hybrid DFT (HSE06) run on hexagonal Na2Te2 (P63/mmc) finished: E_form = -0.80 eV atom⁻¹ [measured: NaTe (phase not stated): formation enthalpy = -173.3 kJ/mol]